DFT results

| compound | system | method | distance from the Pt atom to its nearest neighbour, C (charge +2) [Å] | distance from the Pt atom to its nearest neighbour, C (charge +1) [Å] | distance from the Pt atom to its nearest neighbour, C (charge 0) [Å] |
|---|---|---|---|---|---|
| 4H-silicon carbide | platinum interstitial (Pt_i) | DD-RSH-CAM | 1.83 | 1.91 | 1.99 |